DFT results

O_i near the o-Hf0.5Zr0.5O2(100)/a-SiO2 interface, 1.2 Å into the amorphous SiO2 from interface 1, bonded to 1 O + 1 Si at charge +2, bonded to 1 Hf + 1 Si at charge -2 by HISS (remark: one site in one model; not converged with the cell's size; the same calculation in HSE06 missed its lab check) => ε(0/-2) − E_VBM (orthorhombic Hf0.5Zr0.5O2) 2.94 eV
H_i near the o-Hf0.5Zr0.5O2(100)/a-Al2O3 interface, 1.4 Å into the orthorhombic Hf0.5Zr0.5O2 from interface 1, bonded to 1 O + 1 Zr at charge +1, bonded to 2 Hf + 1 Zr at charge -2 by TASK (remark: one site in one model; one charge is only metastable; the same calculation in HSE06 missed its lab check) => ε(-1/-2) − E_VBM (orthorhombic Hf0.5Zr0.5O2) 5.80 eV